DFT results

Mo3BaTe3, (0001)-oriented film, about 11 Å thick, with strontium in place of the outermost barium
functional: optB88-vdW
work function: 3.62 eV

Mo2Ta3 in I4/mmm, (110) surface, 4.5 Å thin film
functional: DFT-HSE06
work function: 4.65 eV

GaAlBAs3 in Imm2, (100) surface, 5.6 Å film
functional: DFT-HSE06
remark: doubtful
work function: 5.14 eV

PtGdSi, (110)-oriented film, ca. 7 Å thick
functional: HSEsol
work function: 3.90 eV

Y4PdNi in C2/c, (001) surface, 7.7 Å film
functional: GAM
work function: 3.10 eV

GaPdBa, (110)-oriented film, film thickness ~10 Å, plane indexed on the ordered lattice, Sr replacing the outermost Ba atoms
functional: WC
work function: 1.78 eV

AlCu2Ca in P63/mmc, (10-10) surface, 7.3 Å thin film
functional: DFT (LDA)
work function: 2.83 eV

HfSeTe in Pm, 2D sheet, 2L
functional: r2SCAN+rVV10+SOC
work function: 4.92 eV